Simulation summary

Calculations on the neutral zinc vacancy (V_Zn) (next to 4 Se) in Zn₄Se₃Te (Amm2) (32 atoms/cell) with DFT-HSE06 yield a calculated widest DOS gap near the Fermi level EF of 2.014 eV and a calculated occupied-unoccupied gap of 0.000 eV.

With HSE12s, we obtain for niobium nitride (Nb₃N₂) (R-3c) a density of states within about 0.4 eV of the Fermi energy of 0.368 states/eV per atom.

With DFT-PBEsol, we obtain for the (110) surface of AgAlO₂ (silver aluminate) (I-42d) (10.5 Å thick) an electron affinity χ of 5.1 eV.

Calculations on tin telluride (Sn₆Te₅) (C2/m) with MS0 yield a density of states within about 0.4 eV of the Fermi energy of 0.408 states/eV per atom.